Computed values

We ran HSE06 on r2SCAN geometries on an O atom (bonded to 1 In, 1 Ga and 1 Zn; 2.70 Å from the defect) at an O vacancy holding two H (charge +2; as one H on metal and a hydroxyl; the missing O was bonded to 2 In and 1 Zn; nearest metals In at 2.0 Å, Zn at 2.5 Å, Zn at 2.8 Å, Zn at 3.7 Å and Ga at 4.0 Å) in amorphous InGaZnO4 of low density (4.75 g/cm³) (remark: such values missed their lab check; a learned potential made the glass; includes a lasting rearrangement of the glass) and found that its ¹⁷O QCC (C_Q) is 4.90 MHz.